First-principles data

According to r2SCAN+rVV10, the Ag (110)/Ca<sub>3</sub>WO<sub>6</sub> (010) interface, coincidence cell 3 (remark: this method failed a lab check: work of separation) has a W<sub>sep</sub> of 0.915 J/m². At the r2SCAN+rVV10 level, the Ru (10-10)/Ba<sub>4</sub>As<sub>2</sub>O (001) interface, coincidence cell 3 (remark: this method failed a lab check: work of separation) shows a W<sub>sep</sub> of 1.60 J/m². According to r2SCAN+rVV10, the SrGa<sub>4</sub> (103)/HfSi<sub>2</sub> (001) interface has a W<sub>sep</sub> of 1.64 J/m², a closest atomic contact across the interface of 2.45 Å and an interfacial contact potential of -0.490 eV. At the r2SCAN+rVV10 level, the CaF<sub>2</sub> (111)/SrGeTeO<sub>6</sub> (0001) interface shows a W<sub>sep</sub> of 0.366 J/m², a closest atomic contact across the interface of 2.52 Å and an interfacial dipole of 0.581 eV. At the r2SCAN+rVV10 level, the Ba<sub>3</sub>In<sub>2</sub>O<sub>6</sub> (001)/CsF (100) interface shows a W<sub>sep</sub> of 0.824 J/m², a closest atomic contact across the interface of 2.71 Å and an interfacial dipole of 1.01 eV. At the r2SCAN+rVV10 level, the PtAs<sub>2</sub> (100)/CuInTe<sub>2</sub> (001) interface shows a W<sub>sep</sub> of 1.07 J/m², a closest atomic contact across the interface of 2.30 Å and an interfacial dipole of -0.397 eV. At the r2SCAN+rVV10 level, the ZrS<sub>2</sub> (0001)/AlAsO<sub>4</sub> (0001) interface shows a W<sub>sep</sub> of 0.314 J/m², a closest atomic contact across the interface of 2.44 Å and an interfacial dipole of -0.503 eV. According to r2SCAN+rVV10, the WC (10-10)/Mo<sub>2</sub>N (001) interface has a W<sub>sep</sub> of 4.35 J/m², a closest atomic contact across the interface of 2.00 Å and an interfacial contact potential of 1.80 eV. According to r2SCAN+rVV10, the Ag<sub>3</sub>Sn (001)/MoP (10-11) interface has a W<sub>sep</sub> of 2.25 J/m², a closest atomic contact across the interface of 2.60 Å and an interfacial contact potential of 0.0427 eV. According to r2SCAN+rVV10, the KTbS<sub>2</sub> (0001)/YPO<sub>4</sub> (100) interface has a W<sub>sep</sub> of 0.208 J/m², a closest atomic contact across the interface of 2.85 Å and an interfacial dipole of -0.516 eV. According to r2SCAN+rVV10, I-42m Cu2ZnGeSe4(001) on Fm-3m MgS(100) has a W<sub>sep</sub> of 0.430 J/m², a closest atomic contact across the interface of 2.31 Å and an interfacial dipole of 0.721 eV. According to r2SCAN+rVV10, the Hf (0001)/baddeleyite-structured HfO<sub>2</sub> (001) interface (remark: this method failed a lab check: a work of adhesion's change between two substrates) has a W<sub>sep</sub> of 2.66 J/m², a work of adhesion (capped at twice the metal surface energy) of 2.66 J/m² and a wetting angle of 76.9 degrees. At the r2SCAN+rVV10 level, F-43m AlSb(110) on Pnma GeSe(001) shows a W<sub>sep</sub> of 0.453 J/m², a closest atomic contact across the interface of 2.52 Å and an interfacial dipole of 0.270 eV. According to r2SCAN+rVV10, the BaTiF<sub>6</sub> (01-12)/MgNb<sub>2</sub>O<sub>6</sub> (010) interface has a W<sub>sep</sub> of 0.801 J/m², a closest atomic contact across the interface of 2.04 Å and an interfacial dipole of -0.331 eV. At the r2SCAN+rVV10 level, Pnma Na2S5(110) on F-43m GaAs(100), fit 2 shows a W<sub>sep</sub> of 0.523 J/m², a closest atomic contact across the interface of 2.28 Å and an interfacial dipole of -0.832 eV. According to r2SCAN+rVV10, the MgTiO<sub>3</sub> (0001)/SrGeTeO<sub>6</sub> (0001) interface has a W<sub>sep</sub> of 1.34 J/m², a closest atomic contact across the interface of 2.36 Å and an interfacial dipole of 3.14 eV. At the r2SCAN+rVV10 level, the trigonal La<sub>2</sub>O<sub>3</sub> (0001)/InGaO<sub>3</sub> (10-10) interface, coincidence cell 2 shows a W<sub>sep</sub> of 1.10 J/m², a closest atomic contact across the interface of 1.93 Å and an interfacial dipole of -0.920 eV. At the r2SCAN+rVV10 level, Fm-3m Ba2MgWO6(110) on I-42d CuInS2(110) shows a W<sub>sep</sub> of 0.669 J/m², a closest atomic contact across the interface of 2.06 Å and an interfacial dipole of -0.997 eV. At the r2SCAN+rVV10 level, the V<sub>2</sub>MoO<sub>8</sub> (100)/BaZnOS (010) interface shows a W<sub>sep</sub> of 1.10 J/m² and a closest atomic contact across the interface of 1.62 Å. At the r2SCAN+rVV10 level, the Mg<sub>2</sub>Ge (110)/LiRhO<sub>2</sub> (10-14) interface shows a W<sub>sep</sub> of 1.92 J/m², a closest atomic contact across the interface of 1.85 Å and an interfacial dipole of -0.277 eV. At the r2SCAN+rVV10 level, Pm-3m HfRu(100) on I4/m Ga2Te5(101), fit 2 (remark: this method failed a lab check: work of separation) shows a W<sub>sep</sub> of 2.94 J/m². At the r2SCAN+rVV10 level, the Mn<sub>3</sub>Ga (001)/LaMg (100) interface shows a W<sub>sep</sub> of 2.03 J/m², a closest atomic contact across the interface of 2.84 Å and an interfacial contact potential of 1.64 eV. At the r2SCAN+rVV10 level, Nb(110) on LiYF4(101) (scheelite structure) (remark: this method failed a lab check: a work of adhesion's change between two substrates) shows a W<sub>sep</sub> of 0.710 J/m², a work of adhesion (capped at twice the metal surface energy) of 0.714 J/m² and a wetting angle of 135 degrees. At the r2SCAN+rVV10 level, Fm-3m Cu(100) on C2/c LuNbO4(010) (remark: this method failed a lab check: work of separation) shows a W<sub>sep</sub> of 0.833 J/m². According to r2SCAN+rVV10, P21/m ZrTe3(10-1) on Im-3m W(110), fit 2 has a W<sub>sep</sub> of 2.38 J/m², a closest atomic contact across the interface of 2.69 Å and an interfacial contact potential of -0.365 eV. According to r2SCAN+rVV10, the cubic LaAlO<sub>3</sub> (110)/BiI<sub>3</sub> (01-12) interface has a W<sub>sep</sub> of 0.509 J/m², a closest atomic contact across the interface of 2.07 Å and an interfacial dipole of -0.373 eV. According to r2SCAN+rVV10, the Cr (110)/CsGeI<sub>3</sub> (11-20) interface (remark: this method failed a lab check: work of separation) has a W<sub>sep</sub> of 1.45 J/m². According to r2SCAN+rVV10, the Ag (100)/Ir<sub>4</sub>Si<sub>5</sub> (001) interface has a W<sub>sep</sub> of 2.27 J/m², a closest atomic contact across the interface of 2.39 Å and an interfacial contact potential of -0.0195 eV. At the r2SCAN+rVV10 level, the Sr<sub>2</sub>TiO<sub>4</sub> (001)/BeO (10-10) interface shows a W<sub>sep</sub> of 0.982 J/m², a closest atomic contact across the interface of 1.59 Å and an interfacial dipole of -2.35 eV. According to r2SCAN+rVV10, the ZnF<sub>2</sub> (101)/rhombohedral MoS<sub>2</sub> (0001) interface has a W<sub>sep</sub> of 0.341 J/m², a closest atomic contact across the interface of 2.88 Å and an interfacial dipole of 0.393 eV. According to r2SCAN+rVV10, Pm-3m ScPt(110) on Fm-3m Na2O(111) (remark: this method failed a lab check: work of separation) has a W<sub>sep</sub> of 1.13 J/m². According to r2SCAN+rVV10, C2/m Ni3Sn4(100) on P63/mmc Ta2GaC(0001) has a W<sub>sep</sub> of 4.01 J/m², a closest atomic contact across the interface of 2.50 Å and an interfacial contact potential of -0.675 eV.